a mean-field microkinetic model on rev-vdW-DF2 (worse than guessing on published processes) gives two-step (AB) thermal ALD of Mo on single-crystal Mo(321), A = MoCl₄, B = SiH₄ (doses: 10 Pa for 2 s then 100 Pa for 10 s, with 5 s purges) (remark: this model missed its lab check; every site acts as a step edge in the model; some by-products' volatility is assumed; by-products leave only because the model's crowding weakens their binding; self-limited growth) a net per-cycle Mo growth at 300 °C of 7.4 atoms/nm² and a net per-cycle Mo growth at 400 °C of 7.9 atoms/nm².